First-principles data

r2SCAN+U predicts that CuCr₃(PO₄)₄ (space group Pm, no. 6) has a root-mean-square displacement of Cu along one axis at 0 K of 0.039 Å, a root-mean-square displacement of Cr along one axis at 0 K of 0.037 Å, a root-mean-square displacement of P along one axis at 0 K of 0.039 Å and a root-mean-square displacement of O along one axis at 0 K of 0.054 Å.
r2SCAN+rVV10 predicts that Mg₃MnTe₄ (space group Pmn2₁, no. 31) has a root-mean-square displacement of Mg along one axis at 0 K of 0.064 Å, a root-mean-square displacement of Mn along one axis at 0 K of 0.054 Å and a root-mean-square displacement of Te along one axis at 0 K of 0.045 Å.
r2SCAN+U gives Sr₃Fe₂O₅ (space group Immm, no. 71) a root-mean-square displacement of Sr along one axis at 0 K of 0.039 Å, a root-mean-square displacement of Fe along one axis at 0 K of 0.040 Å and a root-mean-square displacement of O along one axis at 0 K of 0.061 Å.
r²SCAN predicts that YCu₂Ge₂ (space group I4/mmm, no. 139) has a root-mean-square displacement of Y along one axis at 0 K of 0.040 Å, a root-mean-square displacement of Cu along one axis at 0 K of 0.047 Å and a root-mean-square displacement of Ge along one axis at 0 K of 0.040 Å.
r2SCAN+U gives AgNiF₃ (space group Cmcm, no. 63) a root-mean-square displacement of Ag along one axis at 0 K of 0.045 Å, a root-mean-square displacement of Ni along one axis at 0 K of 0.041 Å and a root-mean-square displacement of F along one axis at 0 K of 0.063 Å.
r²SCAN predicts that Ca₃Pd₂ (space group R3̄, no. 148) has a root-mean-square displacement of Ca along one axis at 0 K of 0.056 Å and a root-mean-square displacement of Pd along one axis at 0 K of 0.047 Å.
r²SCAN predicts that Sr₅V₃O₁₃ (space group P6₃/m, no. 176) has a root-mean-square displacement of Sr along one axis at 0 K of 0.043 Å, a root-mean-square displacement of V along one axis at 0 K of 0.039 Å and a root-mean-square displacement of O along one axis at 0 K of 0.067 Å.
r²SCAN predicts that TiSn₇O₁₆ (space group Immm, no. 71) has a root-mean-square displacement of Ti along one axis at 0 K of 0.039 Å, a root-mean-square displacement of Sn along one axis at 0 K of 0.029 Å and a root-mean-square displacement of O along one axis at 0 K of 0.053 Å.
r²SCAN predicts that Ba₂CaSeO₆ (space group Fm3̄m, no. 225) has a root-mean-square displacement of Ba along one axis at 0 K of 0.035 Å, a root-mean-square displacement of Ca along one axis at 0 K of 0.043 Å, a root-mean-square displacement of Se along one axis at 0 K of 0.031 Å and a root-mean-square displacement of O along one axis at 0 K of 0.058 Å.
r²SCAN predicts that Ruddlesden-Popper Sr2TiO4 (space group I4/mmm) has a root-mean-square displacement of Sr along one axis at 0 K of 0.040 Å, a root-mean-square displacement of Ti along one axis at 0 K of 0.038 Å and a root-mean-square displacement of O along one axis at 0 K of 0.060 Å.
r2SCAN+U predicts that SrMnO2I (space group Cmcm) has a root-mean-square displacement of Sr along one axis at 0 K of 0.042 Å, a root-mean-square displacement of Mn along one axis at 0 K of 0.044 Å, a root-mean-square displacement of O along one axis at 0 K of 0.058 Å and a root-mean-square displacement of I along one axis at 0 K of 0.045 Å.
r2SCAN+rVV10 predicts that GeSi₂Se₆ (space group C2/c, no. 15) has a root-mean-square displacement of Ge along one axis at 0 K of 0.043 Å, a root-mean-square displacement of Si along one axis at 0 K of 0.050 Å and a root-mean-square displacement of Se along one axis at 0 K of 0.048 Å.
r2SCAN+rVV10 gives LaBiIn2Te4 (space group P2/m) a root-mean-square displacement of La along one axis at 0 K of 0.040 Å, a root-mean-square displacement of Bi along one axis at 0 K of 0.043 Å, a root-mean-square displacement of In along one axis at 0 K of 0.053 Å and a root-mean-square displacement of Te along one axis at 0 K of 0.044 Å.
r²SCAN gives BiNiSe (space group P2₁3, no. 198) a root-mean-square displacement of Bi along one axis at 0 K of 0.032 Å, a root-mean-square displacement of Ni along one axis at 0 K of 0.044 Å and a root-mean-square displacement of Se along one axis at 0 K of 0.040 Å.
r²SCAN gives Y₃InC (space group Pm3̄m, no. 221) a root-mean-square displacement of Y along one axis at 0 K of 0.040 Å, a root-mean-square displacement of In along one axis at 0 K of 0.040 Å and a root-mean-square displacement of C along one axis at 0 K of 0.059 Å.
r²SCAN gives La₁₃Gd₃O₂₄ (space group C2, no. 5) a root-mean-square displacement of La along one axis at 0 K of 0.032 Å, a root-mean-square displacement of Gd along one axis at 0 K of 0.031 Å and a root-mean-square displacement of O along one axis at 0 K of 0.060 Å.
r2SCAN+U gives Bi₂CoSnO₆ (space group P2₁/c, no. 14) a root-mean-square displacement of Bi along one axis at 0 K of 0.033 Å, a root-mean-square displacement of Co along one axis at 0 K of 0.041 Å, a root-mean-square displacement of Sn along one axis at 0 K of 0.030 Å and a root-mean-square displacement of O along one axis at 0 K of 0.061 Å.
r2SCAN+U gives SrMoO₃ (space group P2₁/m, no. 11) a root-mean-square displacement of Sr along one axis at 0 K of 0.042 Å, a root-mean-square displacement of Mo along one axis at 0 K of 0.030 Å and a root-mean-square displacement of O along one axis at 0 K of 0.059 Å.
r2SCAN+U predicts that La₂FeAlO₆ (space group R3̄, no. 148) has a root-mean-square displacement of La along one axis at 0 K of 0.033 Å, a root-mean-square displacement of Fe along one axis at 0 K of 0.036 Å, a root-mean-square displacement of Al along one axis at 0 K of 0.042 Å and a root-mean-square displacement of O along one axis at 0 K of 0.058 Å.
r²SCAN predicts that CaAsP2 (space group P-1) has a root-mean-square displacement of Ca along one axis at 0 K of 0.055 Å, a root-mean-square displacement of As along one axis at 0 K of 0.043 Å and a root-mean-square displacement of P along one axis at 0 K of 0.051 Å.
r²SCAN predicts that Cs₂TiOF₄ (space group Cmcm, no. 63) has a root-mean-square displacement of Cs along one axis at 0 K of 0.049 Å, a root-mean-square displacement of Ti along one axis at 0 K of 0.048 Å, a root-mean-square displacement of O along one axis at 0 K of 0.079 Å and a root-mean-square displacement of F along one axis at 0 K of 0.083 Å.
r²SCAN gives Cu₄(NH₃)(CN₂)₂ (space group P6₃mc, no. 186) a root-mean-square displacement of Cu along one axis at 0 K of 0.053 Å, a root-mean-square displacement of C along one axis at 0 K of 0.062 Å, a root-mean-square displacement of N along one axis at 0 K of 0.068 Å and a root-mean-square displacement of H along one axis at 0 K of 0.150 Å.
r2SCAN+U gives HfTaVO₆ (space group P4₂nm, no. 102) a root-mean-square displacement of Hf along one axis at 0 K of 0.029 Å, a root-mean-square displacement of Ta along one axis at 0 K of 0.028 Å, a root-mean-square displacement of V along one axis at 0 K of 0.037 Å and a root-mean-square displacement of O along one axis at 0 K of 0.054 Å.
r2SCAN+U+rVV10 predicts that Cs₂MoBrCl₅ (space group I4mm, no. 107) has a root-mean-square displacement of Cs along one axis at 0 K of 0.050 Å, a root-mean-square displacement of Mo along one axis at 0 K of 0.043 Å, a root-mean-square displacement of Br along one axis at 0 K of 0.051 Å and a root-mean-square displacement of Cl along one axis at 0 K of 0.064 Å.
r2SCAN+rVV10 predicts that Cs₃BAs₂ (space group C2/c, no. 15) has a root-mean-square displacement of Cs along one axis at 0 K of 0.053 Å, a root-mean-square displacement of B along one axis at 0 K of 0.069 Å and a root-mean-square displacement of As along one axis at 0 K of 0.057 Å.
r2SCAN+rVV10 predicts that Ga₂SeS₂ (space group I4₁md, no. 109) has a root-mean-square displacement of Ga along one axis at 0 K of 0.045 Å, a root-mean-square displacement of Se along one axis at 0 K of 0.052 Å and a root-mean-square displacement of S along one axis at 0 K of 0.051 Å.
r²SCAN gives CuFe₂Rh₃S₈ (space group R3m, no. 160) a root-mean-square displacement of Cu along one axis at 0 K of 0.046 Å, a root-mean-square displacement of Fe along one axis at 0 K of 0.045 Å, a root-mean-square displacement of Rh along one axis at 0 K of 0.033 Å and a root-mean-square displacement of S along one axis at 0 K of 0.047 Å.
r²SCAN gives LaY₇O₁₂ (space group C2/c, no. 15) a root-mean-square displacement of La along one axis at 0 K of 0.033 Å, a root-mean-square displacement of Y along one axis at 0 K of 0.034 Å and a root-mean-square displacement of O along one axis at 0 K of 0.055 Å.
r²SCAN gives SrMgSi₂ (space group Pnma, no. 62) a root-mean-square displacement of Sr along one axis at 0 K of 0.043 Å, a root-mean-square displacement of Mg along one axis at 0 K of 0.058 Å and a root-mean-square displacement of Si along one axis at 0 K of 0.053 Å.
r²SCAN gives MnPd₂ (space group Pnma, no. 62) a root-mean-square displacement of Mn along one axis at 0 K of 0.044 Å and a root-mean-square displacement of Pd along one axis at 0 K of 0.036 Å.
r²SCAN gives Sb₂(PO₄)₃ (space group R3̄, no. 148) a root-mean-square displacement of Sb along one axis at 0 K of 0.033 Å, a root-mean-square displacement of P along one axis at 0 K of 0.041 Å and a root-mean-square displacement of O along one axis at 0 K of 0.063 Å.
r2SCAN+rVV10 gives Nd₂Te₃ (space group Pnma, no. 62) a root-mean-square displacement of Nd along one axis at 0 K of 0.037 Å and a root-mean-square displacement of Te along one axis at 0 K of 0.039 Å.